Simulation summary

Compound	Symmetry	Case	Functional	Remark	Result
RbMgBO$_3$	P2$_1$3	-	r2SCAN	-	ΔH$_f$ -2.62 eV per atom
BaZnCl4	Pnna	-	r2SCAN+rVV10	-	ΔH$_f$ -2.23 eV per atom
In primary knock-on atom in GaAs strained by −1%	-	-	VASP (LDA)	-	threshold displacement energy 11.5 eV; E$_f$(FP) 4.70 eV; energy barrier to the displaced atom's return 0.422 eV; relaxation volume of the defect pair -6.70 Å3
crystal of GaSb with zinc doping of 10^20.37 per cm³, thermally annealed at 400 °C following 700 °C growth at anion share 0.8 under hydrogen at 10^−1 bar	-	-	our DFT code (r2SCAN)	-	base-10 logarithm of the hole concentration per cm³ 20.37; acceptor ionization energy 0.0106 eV; log₁₀ solid solubility (cm⁻³) 20.81; supersaturation Δμ -0.375 eV
Li3TeI	P-3m1	-	r2SCAN+rVV10	-	ΔH$_f$ -1.22 eV per atom
Sc4Pd3	I4/mmm	-	r2SCAN	-	ΔH$_f$ -0.77 eV per atom
Mg2HfTa6O11	P-3m1	(10-10) surface	r2SCAN	may be polar	surface energy γ 1.66 J/m2
Ag2HfBr6	R-3	-	r2SCAN+D4	-	theoretical electronic band gap 2.51 eV
NaTaTe2	P63/mmc	-	r2SCAN+rVV10	-	minimum eigenvalue of the hole effective-mass tensor 0.51 m₀; maximum eigenvalue of the hole effective-mass tensor 0.89 m₀; DOS effective mass m$_d$* for holes 1.41 m₀; VB1–VB2 splitting at the VBM 0.90 eV; smallest separation ΔE$_{min}$ to the next band for near-edge hole states 0.00 eV; abs(E$_v$↑ − E$_v$↓) 0.00 eV
LuAc$_2$Mg	Fm$\bar{3}$m	-	r2SCAN	-	magnetic moment per atom 0.00 μB per atom
YPd2Si	Pnma	(201) surface	r2SCAN	-	WF 3.88 eV
4H polytype of SiC containing 10^18.5 Al dopant atoms/cm³ after growth at 1700 °C in a 10^−1 bar hydrogen ambient with anion share 1	-	-	VASP (PBEsol with hybrid band edges)	hydrogen from H2 or its compound with the anion, whichever gives it the lower chemical potential	base-10 logarithm of the hole concentration per cm³ 16.24; log10(compensating charge concentration [cm^-3]) 14.35; supersaturation Δμ -0.797 eV
PdAl$_3$	Pnma	-	r2SCAN	-	magnetic moment per atom 0.00 μB per atom
complex of 3-fold coordinated O with neighboring Sn and Ti in HfO$_2$ for Δμ(O) = −3 eV	-	-	VASP (PBEsol, Makov-Payne)	-	first-electron trap depth 0.763 eV; photoionization energy of the first trapped electron 1.36 eV; effective U 0.0122 eV; binding energy E$_{bind}$ -0.0128 eV
HgWO$_4$ (mercuric tungstate)	C2/c	-	HSE06	-	theoretical smallest direct gap 4.01 eV
BaSn$_2$N$_2$	P$\bar{3}$m1	-	r2SCAN+rVV10	-	theoretical electronic band gap 0.65 eV